First-principles data

Measurements on NiSi (Pnma) find a work function of 4.84 eV. With DFT-PBEsol, we obtain for the (010) face of nickel silicide (NiSi) in Pmmn, no. 59 (8.2 Å thick film) an electron work function of 4.9 eV.
With DFT (LDA), we obtain for a 2D sheet of claudetite (As2O3) in P21/c, no. 14 (1 ML) an EA of 2.1 eV.
Calculations on CsCl-type FeAl (110) (8.0 Å thick film) with DFT-PBEsol yield a surface energy per unit area of 2.2 J/m2.
In experiments on CuSe2 (phase not stated), the formation enthalpy is -10.3 kcal/mol (298 K). Calculations on copper selenide (CuSe2) in Pa-3, no. 205 with DFT-PBE (remark: doubtful: it includes the strain energy of another functional's geometry) yield an enthalpy of formation of -0.1 eV/atom.
With DFT-PBE, we obtain for alpha-AlLiO2 (11-20) in R-3m, no. 166 (4.2 Å thick film) an EA of 2.8 eV.
With DFT-PBE, we obtain for ordered Hf0.25Zr0.75 in Imm2, no. 44 a crystal density of 8.104 g/cc, a nearest-neighbor distance averaged over all atoms of 3.166 angstrom, a cell parameter a of 3.227 angstrom, a lattice constant b of 10.28 angstrom, a lattice parameter c of 5.587 angstrom and an average bond length from Hf to its 12 closest atoms of 3.198 angstrom.
With r²SCAN+rVV10, we obtain for niobium molybdenum sulfide (NbMoS4) in Cm, no. 8 (remark: doubtful) a near-Fermi-level density of states (DOS, window half-width ≈ 0.4 eV) of 0.411 states/eV per atom.
Calculations on a neutral vacant Ga site (4-fold site) in inverse spinel Ga2MgO4 in Imma, no. 74 (vs. pure elements, 28 atoms/cell) with DFT-PBEsol yield a formation energy E_f of 9.9 eV.
Calculations on a sheet of CrOCl in Pmmn (2 layers) with vdW-DF-C09 yield a m_e* of 0.90 m_e.
Calculations on S at the Br position (next to 8 Br, 1 Ce and 2 La) in lanthanum cerium bromide (LaCeBr6) in P-6, no. 174 (doped with 16.7% sulfur) with DFT-PBE yield a total spin moment m_s of the cell of 0.000 μB and a maximum spin magnetic moment on a single atom of 0.000 μB.
With PBE+U, we obtain for CeLaO2Te in I4mm, no. 107 a net magnetization of 0.2 μ_B/atom.
With DFT-PBE, we obtain for Ni in I4/mmm, no. 139 (at a (001) biaxial strain of +1.5%) a cell parameter a of 2.525 angstrom and a lattice parameter c of 3.453 angstrom.
With SevenNet-l3i5 (machine-learned potential), we obtain for Ga2AlInO6 in R3 a volume per atom of 10 Å³ per atom.
With DFT (r2SCAN), we obtain for ordered Sc0.75Ga0.25N (100) in I4/mmm, no. 139 (6.7 Å thick film) a valence band maximum below the vacuum level of 4.0 eV.
With DFT-PBEsol, we obtain for Li2ClF in P4/mmm, no. 123 (remark: doubtful: it includes the strain energy of another functional's geometry) an enthalpy of formation of -2.3 eV/atom.
With DFT-PBEsol, we obtain for the Au-Cu-Al compound AuCuAl4 in Cmme, no. 67 a volume per atom of 16 Å³ per atom.
With DFT-PBEsol, we obtain for Li4Al3GaC4 in P-43m (remark: doubtful) a nearest-neighbor distance averaged over all atoms of 2.113 angstrom and an average bond length from Ga to its 4 closest atoms of 2.154 angstrom.
With vdW-DF, we obtain for Na at the Sr position in ordered Ba0.5Sr0.5Ga1.5Al0.5 in P3m1, no. 156 (sublattice concentration 1/4) (remark: doubtful: it includes the strain energy of another functional's geometry) a ΔE_sub of 1.4 eV.
Calculations on the (11-20) surface of MgZnTe2 in P3m1 (8.8 Å film) with PBE+D3(BJ) yield a valence band maximum below the vacuum level of 5.6 eV.
Calculations on CuPt-ordered Al0.5Ga0.5As (11-20) (10.2 Å thick film) with HSE06@PBE yield a valence band maximum below the vacuum level of 5.5 eV.
With HSE06@PBE, we obtain for ordered Sn0.5Si0.5C in R3m, no. 160 a calculated band gap of 1.7 eV.
Calculations on a neutral vacant W site (next to 2 Mo and 6 W) in ordered W0.5Mo0.5 in C2/m, no. 12 (Mo-rich environment, 24 atoms per supercell) with DFT-PBEsol yield a formation energy E_f of 3.4 eV.
With PBE+D3(BJ), we obtain for a 2D sheet of ordered W0.5Mo0.5S1.5Te0.5 in Pmn21, no. 31 (1 ML) a cleaving energy of 0.6 J/m2.
Calculations on ordered CuIn0.5Ga0.5O2 (10-10) in P-3m1, no. 164 (8.2 Å thick film) with DFT-PBEsol yield an EA of 4.7 eV.
Calculations on lithium silver hydride (LiAgH3) in R3c, no. 161 with MACE-MPA-0 (machine-learned potential) yield an enthalpy of formation of 0.0 eV/atom.
Calculations on Y at the Hf position (6-fold site) in ordered HfSSe0.5Te0.5 in P3m1, no. 156 (sublattice concentration 1/8) with optB88-vdW yield a near-Fermi-level density of states (DOS, window half-width ≈ 0.4 eV) of 0.226 states/eV per atom.
Calculations on In substituting for Ge (next to 6 Te) in SnGe2SeTe2 in P3m1 (1 in 8) with SevenNet-0 (machine-learned potential) yield a ΔE_sub of -0.4 eV.
Calculations on magnesium zinc cadmium oxide (Mg4ZnCd2O7) in Cm, no. 8 with DFT (r2SCAN) yield a m_e* of 0.28 m_e.
With SevenNet-0 (machine-learned potential), we obtain for hafnium tantalum tungsten nitride (Hf3TaW2N6) in P-6, no. 174 a Voigt–Reuss–Hill shear modulus of 58.20 GPa, an E_VRH of 161.1 GPa, an elastic stiffness coefficient c11 of 271.8 GPa, an elastic stiffness coefficient c12 of 175.9 GPa, an elastic stiffness coefficient c13 of 200.4 GPa and an elastic stiffness coefficient c33 of 473.9 GPa.
With DFT (r2SCAN), we obtain for the (010) face of Fe-Co compound Fe3Co2 in Fmmm, no. 69 (3.9 Å thick film) a net magnetization of 2.5 μ_B/atom.
Calculations on a 2D sheet of ordered Sn0.75Ge0.25O with DFT (r2SCAN) (remark: doubtful: it relaxed to a cell whose proportions differ from the given one's by over 8%) yield a m_e* of 0.65 m_e.
Calculations on F at the O position in α-SnO in P4/nmm, no. 129 (sublattice concentration 1/16) with r²SCAN+D3(BJ) yield a cell parameter a of 3.794 angstrom, a lattice parameter c of 4.697 angstrom, a ⟨d⟩ from the doped site to its 4 NNs of 2.369 angstrom and a relative change in volume per atom of -1.840 %.